First-principles data

According to HISS, a Co atom occupying a Ga lattice site (CoGa) in InGaZnO4 (IGZO) (P2/m) (no cation disorder, net spin moment per supercell 4 μB in charge state 0 and 3 μB in charge state -1) (remark: this method missed its lab check) has an E(0/−1) - E_VBM of 2.28 eV and an E_CBM - E(0/−1) of 1.77 eV.
According to RPBE//rev-vdW-DF2, Al(N(CH3)2)Cl2* → AlCl2* + N(CH3)2* on RhAl(110) (mixed Al/Rh termination) (remark: this method puts whole depositions too far uphill) has a ΔE_r (each adsorbed species calculated separately) of 0.38 eV.
According to HSE06 on r2SCAN geometries, an O atom (bonded to 4 In at 2.17 to 2.41 Å) in amorphous oxide with a metal composition of In:Ga:Zn = 10:1:1 (defect-free, melt-quenched sample 2) (remark: such values missed their lab check; a learned potential made the glass) has an electric quadrupole coupling constant C_Q of the O-17 nucleus of -2.88 MHz.
At the r2SCAN level, Cl_i in the Mo(110)-electrode/amorphous SiO2/Mo(110)-electrode stack with 1.8 nm⁻² of excess O (at interface 1, 1.9 Å away from the last atomic plane of the electrode, 8.9×10¹³ cm⁻²) (remark: one site in one model; not checked against measurements) shows an E_f at the electrode's E_F (Cl2 molecule reference) of -2.90 eV.
According to rev-vdW-DF2, H2 on Ru(0001) at an initial Cp coverage of 1.3 nm⁻² (supercell area of 1.59 nm²) has a shortest adsorbate-to-substrate H–Ru bond distance of 1.72 Å and a r(H–H) within the adsorbate of 0.95 Å.
At the r2SCAN+rVV10 level, wurtzite Al0.75Sc0.25N co-doped with Ca (2.08% of cation sites) and Zr (2.08% of cation sites) (zero external stress, random alloy modelled by one Al34Sc12ZrCaN48 SQS) shows an average volume per cation of 22.88 Å^3, a lattice constant ratio (c/a) of 1.548 and a ⟨u⟩ of 0.3918.
According to HSE06 on r2SCAN geometries, an La atom inserted into amorphous Si2N2O (q = +3, midgap Fermi level, mean over the most stable site in each supercell) (remark: not checked against measurements; a learned potential made the glass; the guest binds to a flaw of the glass in some cells) has an insertion energy relative to an isolated La atom of -4.56 eV.
According to r2SCAN+rVV10, free-standing defect-free H-phase WSe2 monolayer with one Co adatom, at 6% biaxial tensile strain (relaxed adsorption geometry) (remark: this method missed its lab check) has a normal distance to the central plane of the 2D layer of 2.59 Å.
At the HSE06 + Boltzmann transport with a constant mean free path level, Li2In (Cmcm) (r2SCAN cell and atomic positions, with b > a > c) (remark: not checked against measurements) shows a three-axis-averaged transverse orbital Δρ/ρ(0) at Bℓ = 100 T nm (ℓ the mean free path) of 1.8 %, a three-axis-averaged transverse orbital Δρ/ρ(0) at Bℓ = 1000 T nm (ℓ the mean free path) of 35 %, an orbital contribution to the longitudinal magnetoresistance at Bλ = 100 T nm, averaged over x, y and z of 0.45 % and an orbital contribution to the longitudinal magnetoresistance at Bλ = 1000 T nm, averaged over x, y and z of 11 %.
According to r2SCAN, the Σ3 [1-10] (22-1)/(001) asymmetric tilt boundary in CsCl-type NiAl has a r_max of interstitial sites (site centre to nearest nucleus) of 2.06 Å.
According to r2SCAN+rVV10, the etch step (*Ge)3Ge(OH) + HF(g) → (*Ge)2GeF(OH) + *GeH (HF breaking the Ge-Ge back bond) on H/Ge(111) at a coverage of one H on every top-layer Ge atom (cell area 1.25 nm²) (remark: this method missed its lab check on barriers; a structure isn't fully relaxed) has a relative TS energy (separated reactants = 0) of 1.55 eV.
At the scalar-relativistic LDA level, an isolated neutral Pd–Ir atom pair (lowest state found, impact parameter b = 0, vs. E_cm) (remark: not checked against measurements) shows a closest-approach distance at 300 eV of 0.963 Å, a closest-approach distance at 1000 eV of 0.735 Å and a closest-approach distance at 3000 eV of 0.541 Å.
At the optB88-vdW//rev-vdW-DF2 level, the loss of one H atom from adsorbed CoH(PF3) to the Co(0001) surface, leaving Co(PF3)* and H* (remark: the same calculation in rev-vdW-DF2 missed its lab check; a ligand is bound by another atom than usual) shows an activation energy from the adsorbed reactant of 0.09 eV.
At the transition-state theory on rev-vdW-DF2//r2SCAN+rVV10 (no better than guessing on published processes) level, the initial uptake of MoOCl4 with no inhibitor on bare Mo(110) versus chlorinated monoclinic HfO2(-111), with 2.3 terminal Cl and 6.9 bridging Cl per nm² (p_precursor = 10 Pa) (remark: this method missed its lab check on sticking probabilities; first steps on ideal surfaces, not a film's selectivity; the limits are for a further step that takes 1 s or no time; this approach missed its lab check on selectivity; uptake on Mo(110) may be too high) shows a lower limit of log10 of the uptake rate on Mo(110) over that on chlorinated HfO2 (250 °C) of 10.0, a lower limit of log10 of the uptake rate on Mo(110) over that on chlorinated HfO2 (400 °C) of 8.9, a lower limit of log10 of the uptake rate on Mo(110) over that on chlorinated HfO2 (550 °C) of 8.2, a upper limit of log10 of the uptake rate on Mo(110) over that on chlorinated HfO2 (250 °C) of 18.5, a upper limit of log10 of the uptake rate on Mo(110) over that on chlorinated HfO2 (400 °C) of 18.2 and a upper limit of log10 of the uptake rate on Mo(110) over that on chlorinated HfO2 (550 °C) of 18.0.
At the a collision-limit estimate on ωB97M-V//PBE0-D3(BJ) level, the gas-phase reaction [Zn(NHMe)2]2 → 2 Zn(NHMe)2 (remark: not checked against measurements) shows a log10 of an upper bound on the high-pressure rate constant in s⁻¹ at 200 °C of 3.4, a log10 of an upper bound on the high-pressure rate constant in s⁻¹ at 300 °C of 6.2 and a log10 of an upper bound on the high-pressure rate constant in s⁻¹ at 400 °C of 8.1.
According to r2SCAN with HSE06 band edges, Y on Li's site in ferroelectric LiNbO3 (R3c) (with the pure elements as reservoirs) (remark: not checked against measurements) has a midgap formation energy of -4.82 eV and a defect charge state q (E_F at midgap) of 2 e.
According to RPBE//rev-vdW-DF2, Mo(CH2CHCHCH2)3* + O* -> Mo(CH2CHCHCH2)2* + CH2CHCH(CH2)O* on Mo (110) (remark: this method puts whole depositions too far uphill) has a ΔE_r (each adsorbed species calculated separately) of 0.90 eV.
At the ωB97X-D3(BJ) level, gaseous TiCl4(NCMe) (name: (acetonitrile)tetrachlorotitanium) shows a shortest center-to-ligand Ti-Cl distance of 2.184 Å, a longest Ti(center)–Cl(ligand) distance of 2.195 Å, an interatomic distance d(Ti-N) of 2.294 Å, a Cl-Ti-Cl bond angle (min.) of 98 degrees, a maximum Cl-Ti-Cl angle of 118 degrees and a smallest Cl–Ti–N bond angle of 82 degrees.
According to rev-vdW-DF2//r2SCAN+rVV10, the reaction OH* + iPrOH → OiPr* + H2O (iPrOH = isopropanol) on amorphous Al2O3 surface bearing 7.2 OH groups per nm² (surface cell area 1.11 nm²) (remark: not checked against measurements; one patch of a glass that a learned potential made; the slab has a lower form) has a ΔE, separated reactants → adsorbed products of -0.67 eV, an overall reaction energy, separated reactants to separated products of -0.09 eV and a gaseous product desorption energy of 0.58 eV.
According to TASK on r2SCAN geometries, N-doped 3C-SiC (F-43m) with 3.12% of the Si sites substituted (1.5×10²¹ cm⁻³) (neutral dopant in a 3m configuration, repeated periodically, cell clamped at the dopant-free r2SCAN lattice, SO coupling ignored) (remark: not checked against measurements; the valence band edge is ill-defined) has a calculated mean energy of the minority-spin in-gap impurity band above the valence band maximum of 0.40 eV, a calculated E_bottom(in-gap impurity band, minority spin) − E_VBM of 0.08 eV, a calculated in-gap impurity band (IB) upper edge for minority spin (VBM = 0) of 0.62 eV, an occupation of the minority-spin impurity band in the band gap of 100 %, a proportion of the impurity-induced minority-spin gap states residing on nitrogen of 20 % and a combined contribution of the sites adjacent to the N dopant to the spin-minority defect band in the gap of 26 %.
At the r2SCAN+rVV10 level, charge-compensated Y-doped tetragonal HfO2 (P42/nmc) with Y on 6.25% of cation sites and vacancies on 1.56% of O sites (ε_xx = ε_yy = 0% referred to the polar phase's (001) plane, this phase's own lowest-energy orientation, one SQS realization, Hf30Y2O63) (remark: the tetragonal cell is distorted, and is tetragonal only on average) shows an average volume per cation of 33.52 Å^3 and a mean biaxial stress (tension positive) of 0.4 GPa.
According to r2SCAN, a Ga atom (neighbours O at 1.84, 1.90, 1.91 and 2.18 Å; nearest metal Ga at 2.69 Å; 1.83 Å from the defect) with the most spin in its sphere at an O vacancy (charge +1; the missing O was bonded to 3 Ga; nearest metals Ga at 1.2 Å, Ga at 1.8 Å, Ga at 3.3 Å, Ga at 3.6 Å and Ga at 3.6 Å) in amorphous In-Ga oxide (In:Ga = 1:5) (remark: a learned potential made the glass; this form is never the stable one in HSE06) has an atomic s spin population ρ_s in the PAW sphere of 0.083 electrons, a p contribution to the atom's net spin in its projector augmented-wave (PAW) sphere of 0.067 electrons and a d spin density integrated over the atom's PAW sphere of 0.009 electrons.
At the RPBE + transition-state theory with r2SCAN vibrations level, a vacancy on the Al sublattice (VAl) in CuAl2 (copper dialuminide) (I4/mcm) (remark: the same calculation in r2SCAN missed its lab check on diffusion in compounds) shows a log10 of the defect diffusion coefficient along the c axis in cm²/s at 300 °C of -7.1.
At the r2SCAN+rVV10 level, polar orthorhombic (Pca21) HfO2 with Ti on 6.25% of the cation sites (stress-free, one quasi-random Hf30Ti2O64 cell) shows an ε_r^S (static, mean) of 23.0, a static dielectric constant along the long a axis at fixed strain of 20.3, a static dielectric constant along b at fixed strain of 25.2 and a clamped static relative permittivity along the polar axis c of 23.5.
According to r2SCAN+rVV10, one Al atom on free-standing pristine monolayer 1H-MoSe2 (at the transition state for passing through) has an E_def of the sheet of 5.33 eV.
According to HSE06 (partly with r2SCAN force constants) + T-matrix and Boltzmann transport, an O atom occupying a N lattice site (ON) in w-indium nitride (defect charge +1, conc. 1E20 cm-3, w/o free-carrier scattering, directional avg.) (remark: the same calculation in r2SCAN missed its lab check on dopants that give free carriers; the defect's scattering is probably a little low) has a phonon thermal conductivity k_ph at 300 K for a Casimir length of 20 nm of 12.1 W/m-K, a phonon thermal conductivity k_ph at 300 K for a Casimir length of 100 nm of 32.0 W/m-K and a phonon thermal conductivity k_ph at 300 K for a Casimir length of 1000 nm of 69.5 W/m-K.
At the ωB97M-V//ωB97X-D3(BJ) level, the gas-phase dissociative electron attachment e⁻ + SiMe(OH)2 → SiMe(OH) + OH⁻ (remark: not checked against measurements) shows a minimum energy thermochemically required for the reaction at 0 K of 2.06 eV.
At the PBEsol level, random substitution of silicon by ruthenium in Ru2Si (Pnma) (defect-to-lattice-site ratio 6.2:100, corresponding to 19% of the silicon positions) shows an rms displacement u_rms of atoms from their lattice sites of 0.10 Å and a largest principal strain against the perfect crystal at equal volume (in any cell, uncertain by up to 2 points) of 1.1 %.
According to rev-vdW-DF2//r2SCAN+rVV10, the etch step (*Si)3SiF + CF3(g) → (*Si)2SiF(CF3) + *Si• (CF3• breaking the Si-Si back bond) on Si(111), with one F on each top Si atom (1.15 nm² cell) (remark: r2SCAN+rVV10 missed its lab check on barriers; its electronic state is in doubt; semilocal DFT tends to lower or remove radicals' barriers) has a reverse barrier height referenced to an intermediate of 0.92 eV.
According to r2SCAN+rVV10, the removal of one surface atom as AlCl3(g) on pristine AlN(10-10) after adsorption of 4.3 HCl/nm² (0.93 nm² supercell) (remark: not checked against measurements; an upper bound) has a removal energy at the easiest site found, with any ligands taken from the surface of 7.47 eV.
According to r2SCAN+rVV10, a surface P atom (bonded to 3 In; level with the surface's top heavy atom; one of 6 alike) of clean InP(110) surface has a shortest P–In bond of 2.51 Å and a max. P-In bond distance of 2.57 Å.
According to r2SCAN, an O atom (bonded to 2 Ga and 1 Zn; 2.75 Å from the defect) at an O vacancy holding one H (charge +1; as H on metal; the missing O was bonded to 3 Ga; nearest metals Ga at 1.9 Å, Ga at 2.4 Å, Ga at 2.6 Å, Ga at 3.0 Å and Zn at 3.3 Å) in amorphous Ga-Zn oxide (Ga:Zn = 2:1) (remark: such values missed their lab check; a learned potential made the glass; includes a lasting rearrangement of the glass) has an electric quadrupole coupling constant C_Q of the O-17 nucleus of 4.49 MHz and an asymmetry parameter of the nuclear quadrupole interaction of 0.51.